Calculated properties

At the LAK level, cubic Sr8RuIr3 (Pm-3m) (+2% uniaxial strain along [111]) shows a volume of 33.3 Å³/atom.

At the PET-OMat-S (machine-learned potential) level, tetragonal Ti2VNi (P4/mmm) shows a shear modulus (Hill average) of 29.77 GPa, a Young's modulus (Hill average) of 83.38 GPa, an elastic constant C11 of 162.0 GPa, an elastic constant C12 of 151.9 GPa, an elastic constant C13 of 110.0 GPa and an elastic constant C33 of 190.2 GPa.